Computed values

r²SCAN-D4//ωB97X-D3(BJ) run on gas-phase dissociative electron attachment e⁻ + GaH2(NMe3) → GaH(NMe3) + H⁻ (remark: not checked against measurements) finished: thermochemical threshold energy at 0 K = 1.48 eV
ωB97M-V//ωB97X-D3(BJ) run on gas-phase dissociative electron attachment e⁻ + Si(nPr)F2 → Si(nPr)F + F⁻ (remark: not checked against measurements) finished: thermochemical threshold energy at 0 K = 1.70 eV
r²SCAN-D4//ωB97X-D3(BJ) run on gas-phase reaction e + AsH2I → AsH2 + I⁺ + 2e (remark: not checked against measurements) finished: thermochemical threshold energy at 0 K = 12.43 eV
B2GP-PLYP-D3(BJ)//ωB97X-D3(BJ) run on reaction GaCl2(PH3)(g) + e⁻ → GaCl2⁻(g) + PH3(g) (remark: not checked against measurements) finished: thermochemical threshold energy at 0 K = -2.53 eV
ωB97M-V//ωB97X-D3(BJ) run on gas-phase dissociative ionization e⁻ + La(iPr-fmd) → La⁺ + iPr-fmd + 2 e⁻, iPr-fmd: N,N'-diisopropylformamidinato (remark: not checked against measurements; a ground state's spin is unsure; an atom's spin-orbit lowering may be too small) finished: thermochemical threshold energy at 0 K = 10.00 eV
B2GP-PLYP-D3(BJ)//ωB97X-D3(BJ) run on the gas-phase dissociative ionization e⁻ + GeCl2Br → GeClBr + Cl⁺ + 2 e⁻ (remark: not checked against measurements) finished: thermochemical threshold energy at 0 K = 14.85 eV
B2GP-PLYP-D3(BJ)//ωB97X-D3(BJ) run on gas-phase dissociative electron attachment e⁻ + Hthd → (CH3)2CC(OH)CHC(O)C(CH3)3⁻ + CH3, parent molecule: 2,2,6,6-tetramethyl-3,5-heptanedione (enol) (remark: not checked against measurements) finished: thermochemical threshold energy at 0 K = 1.19 eV
B2GP-PLYP-D3(BJ)//ωB97X-D3(BJ) run on gas-phase electron-impact dissociative ionization e + Co(CO)2(NO)(N2) → Co(CO)2(NO)⁺ + N2 + 2e (remark: not checked against measurements) finished: thermochemical threshold energy at 0 K = 7.98 eV
ωB97M-V//ωB97X-D3(BJ) run on gas-phase reaction e + SiOFBr → SiFBr + O⁺ + 2e (remark: not checked against measurements) finished: thermochemical threshold energy at 0 K = 19.06 eV
PBE0-D3(BJ)//ωB97X-D3(BJ) run on gas-phase dissociative ionization e⁻ + Si(OMe)3(OEt) → Si(OMe)2(OEt) + OCH3⁺ (rearranged) + 2 e⁻ (remark: not checked against measurements) finished: thermochemical threshold energy at 0 K = 12.39 eV
CCSD(T)//ωB97X-D3(BJ) run on gas-phase ion-pair formation e⁻ + SiF2(OEt) → SiF2⁻ + OEt⁺ (rearranged) + e⁻ (remark: not checked against measurements) finished: thermochemical threshold energy at 0 K = 8.95 eV
B2GP-PLYP-D3(BJ)//ωB97X-D3(BJ) run on electron-impact polar dissociation of Mo(O2CH) gas to O2CH⁻ + Mo⁺ (remark: not checked against measurements) finished: thermochemical threshold energy at 0 K = 7.29 eV
PBE0-D3(BJ)//ωB97X-D3(BJ) run on the gas-phase dissociative ionization e⁻ + TeO2(OH)2 → TeO2(OH)⁺ (rearranged) + OH + 2 e⁻ (remark: not checked against measurements) finished: thermochemical threshold energy at 0 K = 11.95 eV
PBE0-D3(BJ)//ωB97X-D3(BJ) run on the gas-phase dissociative electron attachment e⁻ + Zr(NH2)2(NMe2)2 → Zr(NH2)(NMe2)2⁻ + NH2 (remark: not checked against measurements) finished: thermochemical threshold energy at 0 K = 4.08 eV
B2GP-PLYP-D3(BJ)//ωB97X-D3(BJ) run on dissociative attachment process e + NiPr → H + (CH3)2CN⁻ in the gas phase, parent molecule: isopropylnitrene (remark: not checked against measurements) finished: thermochemical threshold energy at 0 K = 0.64 eV
B2GP-PLYP-D3(BJ)//ωB97X-D3(BJ) run on gas-phase reaction e + FeO → O⁺ + Fe + 2e (remark: not checked against measurements) finished: thermochemical threshold energy at 0 K = 17.01 eV